Relaxed structures from a DFT study of SiH3SiH2 adsorbed on Rh(211) precovered with 3.7 Si per nm²

They can include metastable forms and reference structures, such as a clean host or a free molecule. Learned potentials proposed many of the starting structures, and made any amorphous part.

A slab (H5Rh72Si6), relaxed in rev-vdW-DF2 with the first 36 atoms held:
83
Lattice="10.4379 0 0 -2.0876 10.227 0 0 0 25" pbc="T T F"
Rh 9.394 0.852 6
Rh 7.307 2.557 6
Rh 5.219 4.261 6
Rh 3.131 5.966 6
Rh 1.044 7.67 6
Rh -1.044 9.375 6
Rh 3.479 0 6.778
Rh 1.392 1.704 6.778
Rh -0.696 3.409 6.778
Rh 7.654 5.114 6.778
Rh 5.567 6.818 6.778
Rh 3.479 8.523 6.778
Rh 5.915 0.852 7.556
Rh 3.827 2.557 7.556
Rh 1.74 4.261 7.556
Rh -0.348 5.966 7.556
Rh 8.002 7.67 7.556
Rh 5.915 9.375 7.556
Rh 0 0 8.334
Rh 8.35 1.704 8.334
Rh 6.263 3.409 8.334
Rh 4.175 5.114 8.334
Rh 2.088 6.818 8.334
Rh 0 8.523 8.334
Rh 2.436 0.852 9.112
Rh 0.348 2.557 9.112
Rh 8.698 4.261 9.112
Rh 6.611 5.966 9.112
Rh 4.523 7.67 9.112
Rh 2.436 9.375 9.112
Rh 6.959 0 9.89
Rh 4.871 1.704 9.89
Rh 2.783 3.409 9.89
Rh 0.696 5.114 9.89
Rh -1.392 6.818 9.89
Rh 6.959 8.523 9.89
Rh 9.393 0.834 10.613
Rh 7.292 2.555 10.61
Rh 5.207 4.248 10.585
Rh 3.136 5.953 10.606
Rh 1.031 7.67 10.604
Rh -1.05 9.363 10.582
Rh 1.38 1.697 11.418
Rh 9.728 3.399 11.444
Rh 1.392 10.209 11.422
Rh 7.641 5.098 11.452
Rh 5.555 6.805 11.456
Rh 3.472 8.507 11.453
Rh 5.905 0.83 12.201
Rh 3.833 2.552 12.194
Rh 1.716 4.251 12.203
Rh -0.367 5.946 12.199
Rh 8.011 7.671 12.201
Rh 5.901 9.354 12.241
Rh 6.245 3.419 12.944
Rh -0.021 8.569 12.943
Rh -2.061 10.202 12.944
Rh 8.367 1.712 12.953
Rh 4.191 5.096 12.95
Rh 2.084 6.838 12.951
Rh 2.43 0.863 13.711
Rh 6.573 5.919 13.821
Rh 4.463 7.611 13.85
Rh 0.347 2.516 13.883
Rh 8.677 4.211 13.88
Rh 2.358 9.337 13.929
Rh 4.854 1.762 14.508
Rh 2.802 3.397 14.47
Rh 0.75 5.148 14.533
Rh -1.306 6.838 14.509
Rh 6.957 8.575 14.64
Rh 6.974 0.077 14.668
Si 9.441 0.743 14.901
Si 7.152 2.519 14.91
Si 3.083 5.77 14.91
Si 0.898 7.638 14.931
H 5.25 0.099 15.283
H 6.101 5.418 15.304
Si 7.345 6.667 15.92
Si 5.466 8.87 16.439
H 4.549 7.81 16.976
H 7.112 6.22 17.332
H 6.007 9.544 17.667

A slab (H5Rh72Si6), relaxed in rev-vdW-DF2 with the first 36 atoms held:
83
Lattice="10.4379 0 0 -2.0876 10.227 0 0 0 25" pbc="T T F"
Rh 9.394 0.852 6
Rh 7.307 2.557 6
Rh 5.219 4.261 6
Rh 3.131 5.966 6
Rh 1.044 7.67 6
Rh -1.044 9.375 6
Rh 3.479 0 6.778
Rh 1.392 1.704 6.778
Rh -0.696 3.409 6.778
Rh 7.654 5.114 6.778
Rh 5.567 6.818 6.778
Rh 3.479 8.523 6.778
Rh 5.915 0.852 7.556
Rh 3.827 2.557 7.556
Rh 1.74 4.261 7.556
Rh -0.348 5.966 7.556
Rh 8.002 7.67 7.556
Rh 5.915 9.375 7.556
Rh 0 0 8.334
Rh 8.35 1.704 8.334
Rh 6.263 3.409 8.334
Rh 4.175 5.114 8.334
Rh 2.088 6.818 8.334
Rh 0 8.523 8.334
Rh 2.436 0.852 9.112
Rh 0.348 2.557 9.112
Rh 8.698 4.261 9.112
Rh 6.611 5.966 9.112
Rh 4.523 7.67 9.112
Rh 2.436 9.375 9.112
Rh 6.959 0 9.89
Rh 4.871 1.704 9.89
Rh 2.783 3.409 9.89
Rh 0.696 5.114 9.89
Rh -1.392 6.818 9.89
Rh 6.959 8.523 9.89
Rh 9.397 0.837 10.605
Rh 7.292 2.557 10.607
Rh 5.208 4.247 10.588
Rh 3.134 5.95 10.606
Rh 1.027 7.667 10.611
Rh -1.051 9.365 10.587
Rh 1.38 1.698 11.421
Rh 9.723 3.393 11.449
Rh 3.466 8.498 11.449
Rh 1.388 10.21 11.423
Rh 7.643 5.098 11.452
Rh 5.552 6.798 11.454
Rh 5.91 0.823 12.204
Rh 3.829 2.555 12.194
Rh 1.714 4.252 12.209
Rh -0.371 5.946 12.223
Rh 8.005 7.68 12.207
Rh 5.895 9.35 12.197
Rh 8.369 1.704 12.95
Rh 2.093 6.83 12.949
Rh -2.042 10.213 12.945
Rh 6.245 3.414 12.953
Rh 4.19 5.092 12.953
Rh -0.026 8.543 12.96
Rh 2.444 0.854 13.721
Rh 6.577 5.915 13.807
Rh 0.348 2.503 13.882
Rh 8.676 4.188 13.864
Rh 4.479 7.633 13.879
Rh 2.394 9.358 13.885
Rh 6.99 0.065 14.532
Rh 4.862 1.715 14.474
Rh 2.809 3.395 14.473
Rh 0.778 5.148 14.544
Rh 6.959 8.614 14.513
Rh -1.314 6.809 14.611
Si 9.408 0.722 14.93
Si 7.145 2.484 14.922
Si 3.111 5.792 14.924
Si 0.932 7.655 14.92
H 6.208 5.336 15.292
Si 7.172 6.808 15.909
H 8.953 6.085 16.066
Si 6.556 6.308 18.119
H 5.077 6.466 18.235
H 6.948 4.902 18.438
H 7.248 7.252 19.044

A slab (H5Rh72Si6), relaxed in rev-vdW-DF2 with the first 36 atoms held:
83
Lattice="10.4379 0 0 -2.0876 10.227 0 0 0 25" pbc="T T F"
Rh 9.394 0.852 6
Rh 7.307 2.557 6
Rh 5.219 4.261 6
Rh 3.131 5.966 6
Rh 1.044 7.67 6
Rh -1.044 9.375 6
Rh 3.479 0 6.778
Rh 1.392 1.704 6.778
Rh -0.696 3.409 6.778
Rh 7.654 5.114 6.778
Rh 5.567 6.818 6.778
Rh 3.479 8.523 6.778
Rh 5.915 0.852 7.556
Rh 3.827 2.557 7.556
Rh 1.74 4.261 7.556
Rh -0.348 5.966 7.556
Rh 8.002 7.67 7.556
Rh 5.915 9.375 7.556
Rh 0 0 8.334
Rh 8.35 1.704 8.334
Rh 6.263 3.409 8.334
Rh 4.175 5.114 8.334
Rh 2.088 6.818 8.334
Rh 0 8.523 8.334
Rh 2.436 0.852 9.112
Rh 0.348 2.557 9.112
Rh 8.698 4.261 9.112
Rh 6.611 5.966 9.112
Rh 4.523 7.67 9.112
Rh 2.436 9.375 9.112
Rh 6.959 0 9.89
Rh 4.871 1.704 9.89
Rh 2.783 3.409 9.89
Rh 0.696 5.114 9.89
Rh -1.392 6.818 9.89
Rh 6.959 8.523 9.89
Rh 9.397 0.833 10.605
Rh 7.287 2.549 10.607
Rh 5.21 4.251 10.582
Rh 3.126 5.953 10.615
Rh 1.03 7.666 10.615
Rh -1.05 9.358 10.594
Rh 1.369 1.69 11.436
Rh 9.731 3.389 11.444
Rh 7.654 5.102 11.417
Rh 5.545 6.801 11.426
Rh 3.457 8.504 11.446
Rh 1.373 10.214 11.448
Rh 5.901 0.853 12.219
Rh 3.823 2.564 12.209
Rh 1.733 4.244 12.21
Rh -0.354 5.94 12.197
Rh 8.003 7.67 12.192
Rh 5.89 9.361 12.208
Rh 8.358 1.715 12.933
Rh 6.251 3.446 12.932
Rh -2.07 10.204 12.948
Rh 4.205 5.09 12.959
Rh 2.101 6.843 12.998
Rh -0.015 8.526 12.982
Rh 6.6 5.965 13.721
Rh 2.391 0.818 13.827
Rh 2.448 9.37 13.799
Rh 0.306 2.51 13.87
Rh 8.647 4.234 13.883
Rh 4.518 7.623 13.876
Rh 7.035 0.053 14.541
Rh 2.778 3.428 14.496
Rh 0.709 5.138 14.528
Rh 9.007 6.794 14.457
Rh 6.981 8.512 14.475
Rh 4.929 1.761 14.61
Si 9.364 0.681 14.917
Si 7.203 2.54 14.899
Si 3.119 5.773 14.925
Si 0.808 7.52 14.97
H 1.671 0.33 15.193
Si 3.291 0.853 16.013
H 4.905 1.871 16.23
Si 1.53 8.867 16.802
H 2.619 1.684 17.073
H 2.928 8.563 17.236
H 0.604 8.565 17.948

A slab (H5Rh72Si6), relaxed in rev-vdW-DF2 with the first 36 atoms held:
83
Lattice="10.4379 0 0 -2.0876 10.227 0 0 0 25" pbc="T T F"
Rh 9.394 0.852 6
Rh 7.307 2.557 6
Rh 5.219 4.261 6
Rh 3.131 5.966 6
Rh 1.044 7.67 6
Rh -1.044 9.375 6
Rh 3.479 0 6.778
Rh 1.392 1.704 6.778
Rh -0.696 3.409 6.778
Rh 7.654 5.114 6.778
Rh 5.567 6.818 6.778
Rh 3.479 8.523 6.778
Rh 5.915 0.852 7.556
Rh 3.827 2.557 7.556
Rh 1.74 4.261 7.556
Rh -0.348 5.966 7.556
Rh 8.002 7.67 7.556
Rh 5.915 9.375 7.556
Rh 0 0 8.334
Rh 8.35 1.704 8.334
Rh 6.263 3.409 8.334
Rh 4.175 5.114 8.334
Rh 2.088 6.818 8.334
Rh 0 8.523 8.334
Rh 2.436 0.852 9.112
Rh 0.348 2.557 9.112
Rh 8.698 4.261 9.112
Rh 6.611 5.966 9.112
Rh 4.523 7.67 9.112
Rh 2.436 9.375 9.112
Rh 6.959 0 9.89
Rh 4.871 1.704 9.89
Rh 2.783 3.409 9.89
Rh 0.696 5.114 9.89
Rh -1.392 6.818 9.89
Rh 6.959 8.523 9.89
Rh 9.396 0.838 10.607
Rh 7.296 2.563 10.603
Rh 5.207 4.245 10.579
Rh 3.132 5.956 10.61
Rh 1.029 7.667 10.619
Rh -1.054 9.362 10.588
Rh 1.379 1.701 11.419
Rh 7.637 5.101 11.445
Rh 5.554 6.808 11.435
Rh 3.479 8.512 11.443
Rh 1.39 10.215 11.42
Rh 9.731 3.4 11.453
Rh 5.913 0.827 12.203
Rh 3.822 2.558 12.194
Rh 1.715 4.257 12.215
Rh -0.365 5.951 12.223
Rh 8.008 7.671 12.216
Rh 5.904 9.347 12.229
Rh 8.363 1.695 12.934
Rh 6.223 3.425 12.944
Rh 4.189 5.09 12.927
Rh 2.091 6.837 12.961
Rh -0.029 8.541 12.953
Rh -2.044 10.218 12.952
Rh 2.443 0.859 13.718
Rh 6.608 5.951 13.801
Rh 0.355 2.499 13.878
Rh 8.61 4.148 13.898
Rh 4.461 7.629 13.936
Rh 2.402 9.367 13.879
Rh 4.851 1.721 14.475
Rh 2.845 3.393 14.479
Rh 6.983 0.099 14.551
Rh 6.97 8.668 14.612
Rh 0.864 5.167 14.715
Rh -1.302 6.848 14.662
Si 9.421 0.782 14.923
Si 7.103 2.49 14.914
Si 3.165 5.8 14.917
H 5.405 6.389 14.921
Si 0.945 7.719 14.918
Si 9.368 4.874 15.929
Si 7.213 6.787 15.919
H 0.814 4.441 16.172
H 6.534 8.486 16.188
H 6.723 6.299 17.248
H 9.059 4.489 17.341
